Co2ZrGe2 in I4/mmm was studied in PBEsol+DMFT, where its maximum dynamically screened moment of a d shell in the paramagnetic state equals 0.198 μB, its largest unscreened (instantaneous) d-shell local moment equals 1.392 μB and its QP mass enhancement equals 1.325. ordered CoAlSi0.5Ge0.5 in P4mm (1:1 superlattice) was studied in PBEsol+DMFT, where its maximum dynamically screened moment of a d shell in the paramagnetic state equals 0.222 μB, its largest unscreened (instantaneous) d-shell local moment equals 1.339 μB and its QP mass enhancement equals 1.376. ordered Mo0.5W0.5Co4Pt in Pmn21 (2:2 superlattice) was studied in PBEsol+DMFT, where its maximum dynamically screened moment of a d shell in the paramagnetic state equals 0.558 μB, its largest unscreened (instantaneous) d-shell local moment equals 1.821 μB and its QP mass enhancement equals 1.774. Within PBEsol+DMFT, CoAg2NiAl4 in Pmmm is found to have a maximum dynamically screened moment of a d shell in the paramagnetic state of 0.266 μB, a largest unscreened (instantaneous) d-shell local moment of 1.299 μB and a QP mass enhancement of 1.304. Within PBEsol+DMFT, La2FeIrPd2Sb4 in P4mm (1:1 superlattice) is found to have a maximum dynamically screened moment of a d shell in the paramagnetic state of 0.578 μB, a largest unscreened (instantaneous) d-shell local moment of 1.772 μB and a QP mass enhancement of 1.270. Within PBEsol+DMFT, IrRhCo8 in P2/m (1:1 superlattice) is found to have a maximum dynamically screened moment of a d shell in the paramagnetic state of 0.739 μB, a largest unscreened (instantaneous) d-shell local moment of 1.623 μB and a QP mass enhancement of 1.996. Fe3Ni3C2 in P312 (2:2 superlattice) was studied in PBEsol+DMFT, where its maximum dynamically screened moment of a d shell in the paramagnetic state equals 1.050 μB, its largest unscreened (instantaneous) d-shell local moment equals 2.037 μB and its QP mass enhancement equals 2.293. ScCo3B2 in P6/mmm was studied in PBEsol+DMFT, where its maximum dynamically screened moment of a d shell in the paramagnetic state equals 0.130 μB, its largest unscreened (instantaneous) d-shell local moment equals 1.407 μB and its QP mass enhancement equals 1.293. Within PBEsol+DMFT, 2H-CrS2 in P63/mmc is found to have a maximum dynamically screened moment of a d shell in the paramagnetic state of 0.098 μB and a largest unscreened (instantaneous) d-shell local moment of 1.922 μB. Sc4Os3Ru3Co2 in R-3m (2:2 superlattice) was studied in PBEsol+DMFT, where its maximum dynamically screened moment of a d shell in the paramagnetic state equals 0.413 μB, its largest unscreened (instantaneous) d-shell local moment equals 1.535 μB and its QP mass enhancement equals 1.295. cubic CaNbO3 was studied in PBEsol+DMFT, where its maximum dynamically screened moment of a d shell in the paramagnetic state equals 0.181 μB, its largest unscreened (instantaneous) d-shell local moment equals 1.489 μB and its QP mass enhancement equals 1.205. NbPtSi in Pnma was studied in PBEsol+DMFT, where its maximum dynamically screened moment of a d shell in the paramagnetic state equals 0.097 μB, its largest unscreened (instantaneous) d-shell local moment equals 1.741 μB and its QP mass enhancement equals 1.096. Within PBEsol+DMFT, KRuO3 in Pm-3m is found to have a maximum dynamically screened moment of a d shell in the paramagnetic state of 0.716 μB, a largest unscreened (instantaneous) d-shell local moment of 1.793 μB and a QP mass enhancement of 1.591. Within PBEsol+DMFT, A15 Nb3Te is found to have a maximum dynamically screened moment of a d shell in the paramagnetic state of 0.072 μB, a largest unscreened (instantaneous) d-shell local moment of 1.736 μB and a QP mass enhancement of 1.102. Within PBEsol+DMFT, ordered MnAl0.5Ga0.5 in P4/mmm is found to have a maximum dynamically screened moment of a d shell in the paramagnetic state of 2.377 μB and a largest unscreened (instantaneous) d-shell local moment of 2.845 μB. ordered TaVGe0.5Si0.5 in P4mm was studied in PBEsol+DMFT, where its maximum dynamically screened moment of a d shell in the paramagnetic state equals 0.119 μB, its largest unscreened (instantaneous) d-shell local moment equals 1.800 μB and its QP mass enhancement equals 1.126. Within PBEsol+DMFT, RhIn2 in P4/mmm is found to have a maximum dynamically screened moment of a d shell in the paramagnetic state of 0.054 μB, a largest unscreened (instantaneous) d-shell local moment of 1.141 μB and a QP mass enhancement of 1.062. LiNbO3-type MgTiO3 was studied in PBEsol+DMFT, where its maximum dynamically screened moment of a d shell in the paramagnetic state equals 0.042 μB and its largest unscreened (instantaneous) d-shell local moment equals 1.169 μB. Within PBEsol+DMFT, LaRuGe in P4/nmm is found to have a maximum dynamically screened moment of a d shell in the paramagnetic state of 0.069 μB, a largest unscreened (instantaneous) d-shell local moment of 1.483 μB and a QP mass enhancement of 1.055. A sheet of CoSe was studied in PBEsol+DMFT, where its maximum dynamically screened moment of a d shell in the paramagnetic state equals 0.322 μB, its largest unscreened (instantaneous) d-shell local moment equals 1.525 μB and its QP mass enhancement equals 1.604. Mo2AsP in Pmm2 (1 + 1 superlattice) was studied in PBEsol+DMFT, where its maximum dynamically screened moment of a d shell in the paramagnetic state equals 0.114 μB, its largest unscreened (instantaneous) d-shell local moment equals 1.735 μB and its QP mass enhancement equals 1.102. HfTiO in P2/m (1:1 superlattice) was studied in PBEsol+DMFT, where its maximum dynamically screened moment of a d shell in the paramagnetic state equals 0.075 μB, its largest unscreened (instantaneous) d-shell local moment equals 1.555 μB and its QP mass enhancement equals 1.148. ordered Zr0.5Ti0.5MnCo in P-4m2 (2:2 superlattice) was studied in PBEsol+DMFT, where its maximum dynamically screened moment of a d shell in the paramagnetic state equals 0.791 μB, its largest unscreened (instantaneous) d-shell local moment equals 2.166 μB and its QP mass enhancement equals 1.655. Within PBEsol+DMFT, Hf3Ru2Ir in P4/mmm is found to have a maximum dynamically screened moment of a d shell in the paramagnetic state of 0.090 μB, a largest unscreened (instantaneous) d-shell local moment of 1.463 μB and a QP mass enhancement of 1.063. Ni2In3 in P-3m1 was studied in PBEsol+DMFT, where its maximum dynamically screened moment of a d shell in the paramagnetic state equals 0.033 μB, its largest unscreened (instantaneous) d-shell local moment equals 0.952 μB and its QP mass enhancement equals 1.213. A sheet of NiO2 (2L, θ = 180°, O atop O) was studied in PBEsol+DMFT, where its maximum dynamically screened moment of a d shell in the paramagnetic state equals 0.000 μB and its largest unscreened (instantaneous) d-shell local moment equals 1.191 μB. MnPd4Ni3 in I4/mmm was studied in PBEsol+DMFT, where its maximum dynamically screened moment of a d shell in the paramagnetic state equals 3.986 μB and its largest unscreened (instantaneous) d-shell local moment equals 4.081 μB. Within PBEsol+DMFT, NbMoN in P4/nmm is found to have a maximum dynamically screened moment of a d shell in the paramagnetic state of 0.067 μB, a largest unscreened (instantaneous) d-shell local moment of 1.725 μB and a QP mass enhancement of 1.096. Zr4RhFe in I422 was studied in PBEsol+DMFT, where its maximum dynamically screened moment of a d shell in the paramagnetic state equals 0.296 μB, its largest unscreened (instantaneous) d-shell local moment equals 1.796 μB and its QP mass enhancement equals 1.111. Within PBEsol+DMFT, ScNi4Au in F-43m is found to have a maximum dynamically screened moment of a d shell in the paramagnetic state of 0.177 μB, a largest unscreened (instantaneous) d-shell local moment of 1.011 μB and a QP mass enhancement of 1.702. Sc2Os3Co in R-3m was studied in PBEsol+DMFT, where its maximum dynamically screened moment of a d shell in the paramagnetic state equals 0.383 μB, its largest unscreened (instantaneous) d-shell local moment equals 1.507 μB and its QP mass enhancement equals 1.218. Hf3Nb3Si2 in R32 (1:1 superlattice) was studied in PBEsol+DMFT, where its maximum dynamically screened moment of a d shell in the paramagnetic state equals 0.159 μB, its largest unscreened (instantaneous) d-shell local moment equals 1.741 μB and its QP mass enhancement equals 1.071.